B3LYP-D4/C-PCM with no outer waters run on [In(HP2O7)(OH)(H2O)3]⁻(aq), octahedral, singlet, ligand bound by 2 phosphoryl O, protonated at phosphoryl O; ligand, in any protonation state: pyrophosphate finished: shortest bond length from In to the ligand's phosphoryl O = 2.160 Å, longest bond length from In to the ligand's phosphoryl O = 2.197 Å, d(In–OH) = 2.058 angstrom, shortest In–O_w bond distance = 2.250 angstrom, maximum In–O distance to coordinated water = 2.285 angstrom